DFT results

Calculations on TaW7N8 (Fmm2) (on the lattice of TaNb7N8) with LDA yield a mean density of states in a window of roughly ±0.4 eV centred on E_F of 0.492 states/eV per atom.

With WC, we obtain for CoMnNiS4 (Imma) a mean density of states in a window of roughly ±0.4 eV centred on E_F of 0.542 states/eV per atom, a spin polarization P close to the Fermi level of -7.67 % and a highest spin magnetic moment among all atomic sites of 2.638 μ_B.

Calculations on TiMoN2 (P3m1) (-4.5% biaxial strain in the (10-10) plane) with WC yield a mean density of states in a window of roughly ±0.4 eV centred on E_F of 0.424 states/eV per atom.

With PBEsol, we obtain for TaNbMoP3 (No. 38) (+2% uniaxial strain along [100], other dimensions held) a mean density of states in a window of roughly ±0.4 eV centred on E_F of 0.363 states/eV per atom, an elastic strain energy of 7.784 meV atom⁻¹ and a σ (uniaxial, tension positive) of 8.365 GPa.

With PBE+D3(BJ), we obtain for WReS4 (P-3m1) (remark: doubtful) a mean density of states in a window of roughly ±0.4 eV centred on E_F of 0.446 states/eV per atom.

Calculations on SbVS4 (No. 187) (spins alternating (10-10) planes) with PBE+D3(BJ) (remark: doubtful) yield a mean density of states in a window of roughly ±0.4 eV centred on E_F of 0.605 states/eV per atom.

Calculations on ZrCo6Ge6 (No. 191) (+3% biaxial strain in the (0001) plane) with PW91 yield a mean density of states in a window of roughly ±0.4 eV centred on E_F of 0.782 states/eV per atom.

With PBEsol, we obtain for HfTiN2 (No. 5) (-2.4% biaxial strain in the (001) plane) a mean density of states in a window of roughly ±0.4 eV centred on E_F of 0.371 states/eV per atom, an elastic strain energy of 19.39 meV atom⁻¹ and an average in-plane stress (tensile positive) of -12.82 GPa.

With PBEsol, we obtain for PbRu3O8 (No. 65) (-0.5% biaxial strain in the (001) plane) a mean density of states in a window of roughly ±0.4 eV centred on E_F of 0.576 states/eV per atom.

Calculations on BaSrAu10 (No. 191) (+1.6% uniaxial strain along [0001], other dimensions held) with WC yield a mean density of states in a window of roughly ±0.4 eV centred on E_F of 0.347 states/eV per atom.

Calculations on Sb2PI (No. 156) (at 6 GPa) with r2SCAN+rVV10 yield a mean density of states in a window of roughly ±0.4 eV centred on E_F of 0.363 states/eV per atom.

Calculations on Nb2Se3Te (No. 156) with PBE+D3(BJ) yield a mean density of states in a window of roughly ±0.4 eV centred on E_F of 0.633 states/eV per atom.